First-principles data

rVV10 run on rhombohedral SnCdSeTe [R3m], constrained to the SnGeSeTe lattice finished: near-Fermi-level density of states (DOS, window half-width ≈ 0.2 eV) = 0.147 states/eV per atom, average Fermi velocity = 4.784 10⁵ m/s
r2SCAN+rVV10 run on trigonal VSnS₂Se₂ [P3m1], (0001) plane strained biaxially by -0.8% finished: near-Fermi-level density of states (DOS, window half-width ≈ 0.2 eV) = 0.345 states/eV per atom, spin polarisation of the electronic states near the Fermi level = 73.58 %, maximum local spin moment = 1.369 μB
DFT-r2SCAN run on CaC2-type lutetium dicarbide finished: near-Fermi-level density of states (DOS, window half-width ≈ 0.2 eV) = 0.217 states/eV per atom, average Fermi velocity = 10.52 10⁵ m/s
DFT-r2SCAN run on rhombohedral ordered GaTe₀.₅S₀.₅ [R3̄m], +1% biaxial strain parallel to (101̄0), zero out-of-plane strain finished: near-Fermi-level density of states (DOS, window half-width ≈ 0.2 eV) = 0.436 states/eV per atom, average Fermi velocity = 8.199 10⁵ m/s, E(ε) − E(0) = 1.868 meV/atom, average in-plane normal stress (+ tensile, − compressive) = 1.317 GPa
DFT-PBE run on monoclinic zirconium titanium niobium nitride (ZrTiNb₂N₄) [C2/m], +2% [100] uniaxial strain finished: near-Fermi-level density of states (DOS, window half-width ≈ 0.2 eV) = 0.370 states/eV per atom, E(ε) − E(0) = 4.322 meV/atom, uniaxial tensile stress (negative in compression) = 6.388 GPa
r2SCAN+D3(BJ) run on tetragonal intermetallic CsZn₂Al₂ [I4/mmm] finished: near-Fermi-level density of states (DOS, window half-width ≈ 0.2 eV) = 0.581 states/eV per atom
revPBE run on tetragonal CdSnSTe [P4/mmm] finished: near-Fermi-level density of states (DOS, window half-width ≈ 0.2 eV) = 0.163 states/eV per atom, average Fermi velocity = 7.480 10⁵ m/s
DFT-PBE run on MgCNi3 [Pm-3m] finished: near-Fermi-level density of states (DOS, window half-width ≈ 0.2 eV) = 0.876 states/eV per atom, Hill shear modulus = 58.62 GPa, modulus of elasticity (Hill average) = 158.6 GPa, elastic stiffness c11 = 320.4 GPa, elastic stiffness c12 = 108.9 GPa, elastic stiffness c44 = 38.62 GPa